| crystal | symmetry | system | functional | result |
|---|---|---|---|---|
| ZrPt6Zn5 | Cmmm | (010) surface, 6.0 Å thick | HISS | calculated band-gap energy 0.00 eV |
| Li2NiO3 | C2/m | (010) surface, 12.6 Å film | PBEsol+DMFT | max. long-lived d moment (PM state) 0.834 Bohr magnetons; largest equal-time local magnetic moment of any d shell 1.402 Bohr magnetons; effective mass enhancement 3.246 |
| BaCrO4 (barium chromate(VI)) | Cmcm | (001) surface, 4.0 Å thick | optB88-vdW | valence band maximum below the vacuum level 6.53 eV |
| MnPd5 | Amm2 | neutral Mn antisite on the Pd site (site 3 of 3), simulation box of 36 atoms | r2SCAN | density of states within about 0.4 eV of the Fermi energy 0.973 states/eV per atom; spin polarization around the Fermi energy -1.09 %; net μ_spin per cell 5.307 Bohr magnetons; maximum atom-resolved spin moment 4.145 Bohr magnetons |
| A15 V3Pd | - | Na atom occupying a vanadium lattice site, site fraction 1/24 | HSE06 | density of states within about 0.4 eV of the Fermi energy 0.783 states/eV per atom |
| ordered Cd0.2Zn0.8S0.6Se0.4 | I-4m2 | (100) surface, 5.9 Å thick | HSE06 | calculated direct band gap 2.628 eV |
| CoSi (cobalt monosilicide) | P21/c | (001) surface, 9.0 Å thick | r2SCAN | surface energy σ 1.96 J/m2 |
| MnBiO4 | I41/amd | (110) surface, 5.1 Å thick | HISS | E_vac − E_CBM 5.22 eV |